{"formula": "(0001) face of ruthenium with 25% of its hcp hollows filled by oxygen in a 2×2 superstructure", "case": "C atom (bonded to 3 H and C) of intact adsorbed RuCpEt(CO)2, θ = 0.99 nm⁻²", "xc": "r2SCAN ΔSCF on r2SCAN+rVV10 geometries", "remark": "not checked against measurements; at best metastable, as a reacted form is lower", "initial-state part of the C 1s shift (relative to C bonded to 3 H and C in gaseous RuCpEt(CO)2, after adding the adsorbate-free surface's work function) [eV]": 1.13}
{"formula": "bare AlN(10-10) surface", "case": "C atom (bonded to H, N and C; one of 2 alike) of intact adsorbed pyridine, θ = 1.08 nm⁻²", "xc": "r2SCAN ΔSCF on r2SCAN+rVV10 geometries", "remark": "not checked against measurements", "initial-state part of the C 1s shift (relative to C bonded to H, N and C in gaseous pyridine) [eV]": 1.44}